Computed values

According to optB86b-vdW on r2SCAN geometries, Cd diffusing by the vacancy mechanism in TiC in Fm-3m (on Ti's site, paired with a vacancy of Ti, rich limits set by the pure elements or spontaneous vacancies, ignoring other compounds) (remark: the same calculation in r2SCAN missed its lab check; a lower path may be missing; diffusion in real samples may be far faster) has an activation energy of diffusion with equilibrium vacancies, Ti-rich of 7.18 eV and an activation energy of diffusion with equilibrium vacancies, C-rich of 6.31 eV.
According to HISS, interstitial H in a non-crystalline In-Ga-Sn mixed oxide (In:Ga:Sn = 4:1:1 by moles of metal) (remark: a learned potential made the glass; leaves out levels buried in the valence band) has a std. dev. over sites of the occupied H KS level, charge -1 of 0.22 eV.
At the HSE level, interstitial O near the interface of Al2O3 on 4H-SiC(0001) (5.2 Å into the amorphous Al2O3 from interface 2, the C face, (000-1), of 4H-SiC against Al2O3, bonded to 2 Al at charge 0, bonded to 3 Al at charge -2) (remark: one site in one model; a metastable level; the defect moves or rebonds away from this site; this method missed its lab check; includes rebonding) shows a ΔQ (0/-1) of 12.7 amu^½ Å.
At the PBEsol on r2SCAN geometries level, Na diffusing by the vacancy mechanism in RhAl in Pm-3m (on Rh's site, paired with a vacancy of Rh, rich limits set by the pure elements or spontaneous vacancies, ignoring other compounds) (remark: the same calculation in r2SCAN missed its lab check; an upper bound; diffusion in real samples may be far faster) shows an activation energy of diffusion with equilibrium vacancies, Rh-rich of 5.30 eV and an activation energy of diffusion with equilibrium vacancies, Al-rich of 3.37 eV.
At the rev-vdW-DF2 level, the band of the antisymmetric C-H stretch of CH2 bonded to C and Mo (one mode per cell) at the reacting site after the step O-MoCl4* + BEt3 → O-MoEtCl3* + BEt2Cl (earlier: MoCl5 binds at O-H and loses Cl as HCl) on Q³ α-cristobalite SiO2(101) surface (4.9 SiOH nm⁻²) (1.6 nm² cell) (remark: not checked against measurements; the product may have lower forms) shows a per-cell infrared absorption intensity for light polarized normal to the surface of 0.0 km/mol.
At the RPBE//r2SCAN+rVV10 level, initially bare Ru(10-10), after adsorbing 8.7 Cl per nm² (0.92 nm² cell) (remark: r2SCAN+rVV10 missed its lab check on level shifts; r2SCAN+rVV10's magnetism here may be an artefact) shows a WF of 4.60 eV and a work-function difference, modified minus unmodified surface of 0.03 eV.
At the PBE0-D3(BJ)/SMD//B3LYP-D4 level, Si-Br bond breaking on halogen-etched silicon with H2O as the attacking species (Si(SiH3)3-Br cluster, aq.) (1 further explicit water, in pure water, associative path) (remark: this method missed its lab check; no saddle was found, so a constrained structure stands in for it) shows a Gibbs free energy of TS2 (Si–Br bond cleavage with H transfer) relative to the separated reactants at 25 °C of 70.7 kJ/mol.
At the CCSD(T) with measured sublimation enthalpies and rev-vdW-DF2's formation energy of the solid level, the reaction 2 Ti(C6H6)2(g) + 1/2 Si2Cl6(g) → TiSi(s) + TiCl3(g) + 2 C6H6(g) + 6 C2H2(g) shows a reaction enthalpy ΔH at T = 298 K of 10.89 eV.
According to DD-RSH-CAM, the Au_Mo defect in 3R-MoS2 has a closest gold–sulfur distance, charge state 0 of 2.36 angstrom, a distance of the Au atom from the lattice site, charge 0 of 0.50 angstrom, a closest gold–sulfur distance, charge state -1 of 2.34 angstrom, a distance of the Au atom from the lattice site, charge -1 of 0.57 angstrom, a closest gold–sulfur distance, charge state -2 of 2.33 angstrom and a distance of the Au atom from the lattice site, charge -2 of 0.60 angstrom.
At the r²SCAN level, an O atom (neighbours Ga at 1.93 Å (which has 5 O), In at 2.08 Å (5 O), Ga at 2.21 Å (4 O), In at 2.40 Å (6 O); 3.01 Å from the defect) at interstitial H (charge -1; as H on metal; nearest metals Ga at 1.6 Å, In at 2.1 Å, Ga at 3.0 Å, Ga at 3.1 Å and Ga at 3.4 Å) in amorphous indium gallium oxide with an atomic In:Ga ratio of 2:1 (remark: such values missed their lab check; a learned potential made the glass; usually not the lowest form at this charge; the sign means little, as η is near 1) shows a NQCC C_Q for ¹⁷O of -2.56 MHz and an EFG asymmetry parameter η of 0.92.
According to HISS, Cl-decorated O vacancy near the interface of amorphous HfO2 on amorphous InGaZnO4 (5.7 Å into the amorphous HfO2 from interface 1) (remark: one site in one model; a lower structure may be missing; the passivant doesn't stay bonded at the defect; includes a wider rearrangement of the stack; its depth differs with its charge; not checked against measurements) has a passivation reaction energy referenced to Cl2 molecules, with the Fermi level at mid-gap of amorphous InGaZnO4 (negative = exothermic) of -0.27 eV and a reaction energy of passivation by HCl with release of 1/2 H2, Fermi level at midgap of amorphous InGaZnO4 (negative = exothermic) of 0.75 eV.
At the BEEF-vdW on rescaled rev-vdW-DF2 geometries level, outward hopping of F atoms at the Al-terminated (001) facet of θ-CuAl2 (the most weakly bound atom of an adsorbed layer of 5.5 F atoms/nm² (4 per cell), with the others left on the surface, from its most stable site up to 2.15 Å deep to that on the surface) (remark: not checked against measurements; the saddle leads to a state with another adatom moved) shows an energy barrier for the entire pathway, neglecting zero-point vibrational energy of 0.47 eV.